DFT results

Task: estimate the r2SCAN shifted to the HSE06 gap with spin–orbit coupling result for PbAg₂SrBr₆ (space group R3̄).
Answer: refractive index at long wavelengths 2.04, electronic permittivity 4.17, refractive index at 589 nm 2.14, birefringence at long wavelengths 0.042, birefringence at 589 nm 0.050 and Abbe number 14

Q: What does GW (G0W0@HSE06) give for BaZn2P2 (space group I4/mmm)?
A: The calculated least direct gap is 1.25 eV, the quasiparticle weight at valence top is 0.78, the quasiparticle weight at conduction bottom is 0.80, the calculated band gap with spin-orbit coupling is 0.83 eV and the calculated least direct gap with spin-orbit coupling is 1.24 eV.

Task: estimate the r²SCAN result for Sr3Ga2GeSi (space group Imm2).
Answer: calculated band gap 0.00 eV

Q: What does r2SCAN+rVV10 give for PaCuBaSe₄ (space group P2₁/m)?
A: The calculated least direct gap is 0.59 eV and the calculated band gap with spin-orbit coupling is 0.37 eV.

Q: What does r²SCAN give for AuCo₂Ti₂ (space group P4/mbm)?
A: The unscreened plasma energy of free electrons is 2.70 eV, the least unscreened plasma energy over polarisations is 2.48 eV, the lowest plasmon is 11.76 eV, the sunlight absorbed by an opaque piece is 42 %, the daylight through a 10 nm film is 17 % and the width of hyperbolic range is 0.00 eV.

Task: estimate the HSE06 result for Cs2TlNbS4 (space group C2/m).
Answer: calculated band gap 3.11 eV

Q: What does r²SCAN give for ScPd3Au3 (space group R-3)?
A: The nearest neighbours (Sc–Pd) is 2.75 Å and the nearest neighbours (Pd–Au) is 2.81 Å.

Q: What does r2SCAN shifted to the HSE06 gap give for Sc₂K₂As₂O (space group I4/mmm)?
A: The refractive index at 589 nm (across c) is 2.94 and the refractive index at 589 nm (along c) is 3.11.

Task: estimate the r2SCAN+U result for TiGaMgO₄ (space group P4₁22).
Answer: mean Bader basin volume (Mg) 4.5 Å³, mean Bader basin volume (Ga) 8.9 Å³, mean Bader basin volume (Ti) 7.8 Å³ and mean Bader basin volume (O) 13.2 Å³

Q: What does r²SCAN give for Zr₆AuN₄ (space group Cmcm)?
A: The colour CIELAB (L*) is 79, the colour CIELAB (a*) is 0.00, the colour CIELAB (b*) is 5 and the colour CIELAB (C*) is 5.

Q: What does r2SCAN+rVV10 give for La2SnSe5 (space group Pbam)?
A: The reflectance (450 nm) is 34 %, the reflectance (550 nm) is 32 %, the reflectance (633 nm) is 33 % and the reflectance (650 nm) is 32 %.

Task: estimate the r²SCAN result for NiK₃O₂ (space group P4₂/mnm).
Answer: hole mass (in the ab plane) 26 m_e